First-principles data

Cr on Si's site in α-quartz SiO2 (P3221) (charge -2, spin 2, about C2 symmetry, nucleus: O with 1 Si at 1.56 Å and 1 Cr at 1.98 Å, 1.98 Å from the atom with the most spin, mean of 2 alike) was studied in DFT-HSE06, where its net p spin on the atom (in its PAW sphere) equals 0.017 electrons. Within RPBE, Br2 on θ = 0.25 ML O (hcp hollows, 2×2) on Ru(0001) (coverage 0.99 per nm², reacted: split into 2 × Br (on Ru), 1 Br-Br bond opened) (remark: not checked against measurements) is found to have a reactive adsorption energy from the gas (negative if exothermic) of -2.82 eV. a single Ru impurity in hydrogenated a-SiC with 42% H (charge +1, Fermi level at mid-gap, mean over cells' lowest sites) was studied in HSE06 on r2SCAN geometries (remark: not checked against measurements; the glass is a bond-switching model), where its solution energy (against a free Ru atom) equals -3.10 eV. the gas-phase reaction Al(nPr)Cl2 → AlHCl2 + propene was studied in ωB97M(2)//PBE0-D3(BJ) (remark: not checked against measurements), where its reaction enthalpy at 298 K equals 121.5 kJ/mol. the gas-phase dissociative ionization e⁻ + InH(NMe3) → In(NMe3)⁺ + H + 2 e⁻ was studied in r2SCAN-D4//ωB97X-D3(BJ) (remark: not checked against measurements), where its thermochemical threshold energy at 0 K equals 7.40 eV. the vapor-phase conversion of Ir(acac)(CO) into IrH2(acac)(CO) by oxidative addition of H2 (acac: acetylacetonate) was studied in ωB97X-D3(BJ), where its H-H distance (broken bond, in the product) equals 1.59 Å, its H-H Mayer bond order (broken bond, in the product) equals 0.09, its Ir-H distance (new bond in the product) equals 1.55 Å, its Ir-H Mayer bond order (new bond in the product) equals 0.89 and its Hirshfeld charge on the Ir in the product equals 0.14 e. The Si interstitial in wurtzite ZnO (P63mc) (with the pure elements as reservoirs) was studied in rev-vdW-DF2 with HSE06 band edges (remark: a lower state may be missing; an unsure finite-size correction; not checked against measurements), where its formation energy with Fermi level in mid gap equals -1.29 eV and its most stable charge with Fermi level in mid gap equals 4 e. the gas-phase reaction TaCl5(SMe2) → TaCl5 + Me2S was studied in r2SCAN-D4//PBE0-D3(BJ) (remark: not checked against measurements), where its bond dissociation enthalpy at 298 K equals 85.2 kJ/mol. gaseous In(allyl)Me2 (name: (allyl)dimethylindium) was studied in ωB97X-D3(BJ), where its Hirshfeld charge on the In atom equals 0.56 e, its Hirshfeld charge on the allyl ligand equals -0.19 e and its Hirshfeld charge on each methyl ligand equals -0.19 e. An O vacancy next to Sn incorporated on the Hf sublattice in monoclinic HfO2 (P21/c) (on the O site with 3 Hf neighbours at a mean 2.08 Å, net spin 1 μB at charge -1 and 0 μB at charge -2) was studied in DD-r2SCAN, where its mass-weighted displacement ΔQ between the charge states (-1/-2) equals 2.16 amu^½ Å and its largest displacement of an atom between the charge states (-1/-2) equals 0.15 Å. P incorporated on the Pt sublattice in PtSi (Pnma) was studied in RPBE (remark: not checked against measurements; the crystal distorts easily, so it may depend on the cell), where its formation energy relative to that of P's most stable site (extreme Pt-rich limit, where a native defect costs no energy) equals 1.10 eV, its formation energy relative to that of P's most stable site (extreme Si-rich limit, where a native defect costs no energy) equals 0.00 eV and its formation energy relative to that of P's most stable site (chemical potentials midway between their two extremes) equals 0.52 eV. MoCl5 adsorbed on a full inhibitor layer of butyltrihydroxysilane (bound by Si(nBu)(OH)3 → SiC4H11O3* + ½ H2; 5.4 per nm²), less one molecule per cell, on bare W(110) (1.48 nm² cell, gas at 10 Pa) was studied in transition-state theory on r2SCAN+rVV10 (remark: not checked against measurements; each molecule is taken to wait as the bound ion; the adsorbed precursor is ionized, so this holds only at about one per cell; the reference layer relaxed to a lower form; with estimated vibrations), where its log10 of the equilibrium fractional coverage by the intact molecule, ignoring reactions (400 °C) equals 0.0. An In atom (bonded to 5 O at 2.01 to 2.26 Å) in amorphous indium-zinc oxide (2:1 In:Zn) (defect-free, quenched sample 2) was studied in HSE06 on r2SCAN geometries (remark: such values missed their lab check, which had only other elements; a learned potential made the glass; the sign means little, as η is near 1), where its quadrupole coupling C_Q of ¹¹⁵In equals -289 MHz. Within r2SCAN on r2SCAN+rVV10 geometries, a C atom (in C6H17N2OZr; bonded to 3 H and N; one of 2 alike) of the adsorbed product of the step O-Zr(NEtMe)3* + H2O → O-Zr(NEtMe)2(OH)* + HNEtMe (earlier: Zr(NEtMe)4 binds at O-H and loses NEtMe as HNEtMe) on InGaZnO4 (amorphous, 6.9 surface OH per nm²) (coverage 0.86 per nm²) (remark: one small patch, and a learned potential made the glass; the surface is metastable, as it has a lower form; the product may have lower forms) is found to have a Bader charge of C (ground state) of 0.29 e, a Bader charge of C (with the core hole, counting its charge) of -0.78 e and an adsorbate's gain of Bader electrons with the core hole (which overstates the charge transfer) of 0.16. Within B3LYP-D4/C-PCM with no outer waters, [Ru(C2H3O2)2(H2O)4]⁺ dissolved in water (octahedral, doublet, ligand bound by 2 carboxyl O; ligand, in any protonation state: acetate) is found to have a highest harmonic wavenumber of 3793 cm-1. Within rev-vdW-DF2, Zr5Al3 (I4/mcm) is found to have a highest phonon frequency, without LO-TO splitting of 372 cm-1, a zero-point energy of 0.033 eV/atom and a vibrational entropy at 298 K per mole of formula units of 260.1 J/(mol K). Within r2SCAN+rVV10//rev-vdW-DF2, adsorbed AlI2 on Al-terminated Al3Ta(110) (remark: the same calculation in rev-vdW-DF2 missed its lab check) is found to have a formation energy (against Al(s), HI(g) and H2(g)) of -3.49 eV. I bound to the Sc vacancy in Al3Sc (Pm-3m) (I next to 3 Sc and 9 Al, one Al atom moved from its own site to a site of Sc) was studied in DFT-r2SCAN, where its shortest I-Sc distance equals 2.90 Å, its shortest I-Al distance equals 3.02 Å and its distance of I from the nearest ideal Al site (a vacated one) equals 0.01 Å. Within a collision-limit estimate on ωB97M-V//PBE0-D3(BJ), the gas-phase reaction Al(MeCp)3 → Al(MeCp)2 + MeCp (remark: not checked against measurements) is found to have a log10 of an upper bound on the high-pressure rate constant in s⁻¹ (200 °C) of -8.7, a log10 of an upper bound on the high-pressure rate constant in s⁻¹ (300 °C) of -3.5 and a log10 of an upper bound on the high-pressure rate constant in s⁻¹ (400 °C) of 0.1. Within RPBE//rev-vdW-DF2, the loss of one H atom from adsorbed CH3CH2CH2 to the Ni(111) surface, leaving CH3CH2CH* and H* (remark: not checked against measurements) is found to have a reaction energy (each species adsorbed separately) of -0.31 eV. Ta(NH)Br2(ads) → TaBr2(ads) + NH(ads) on ε-TaN(10-11) (N termination) was studied in rev-vdW-DF2 (remark: the saddle has no imaginary mode on a rigid slab), where its Ta-N distance in the transition state (breaking bond) equals 3.09 Å, its net Bader charge on the adsorbate in the transition state equals -0.58 e and its zero-point correction to the forward barrier equals -0.01 eV. B-doped wurtzite Al0.67Sc0.33N with B on 8.33% of cation sites (stress-free, one quasi-random Al28Sc16B4N48 cell, uniform polarization reversal through the layered hexagonal structure) was studied in DFT-r2SCAN (remark: the same calculation in r2SCAN+rVV10 missed its lab check; real films switch at far lower fields), where its intrinsic coercive field from the path's steepest slope (forward) equals 23.4 MV/cm and its intrinsic coercive field from the path's steepest slope (backward) equals 26.8 MV/cm. atomic Si adsorbed on Si-terminated HfSi(210) (axes b < c < a) was studied in r2SCAN+rVV10//rev-vdW-DF2 (remark: the same calculation in rev-vdW-DF2 missed its lab check), where its formation energy (against SiH4(g) and H2(g)) equals 0.00 eV. an adlayer of CH3 on N/Ti-terminated TiN(100) (1.07 nm² cell) was studied in RPBE//rev-vdW-DF2 (remark: not checked against measurements), where its mean adsorption energy per adsorbate (negative if bound) (0.9 per nm²) equals -1.46 eV, its mean adsorption energy per adsorbate (negative if bound) (2.8 per nm²) equals -1.42 eV, its mean adsorption energy per adsorbate (negative if bound) (5.6 per nm²) equals -1.31 eV, its mean adsorption energy per adsorbate (negative if bound) (6.5 per nm²) equals -1.23 eV, its mean adsorption energy per adsorbate (negative if bound) (7.5 per nm²) equals -1.13 eV and its mean adsorption energy per adsorbate (negative if bound) (8.4 per nm²) equals -1.00 eV.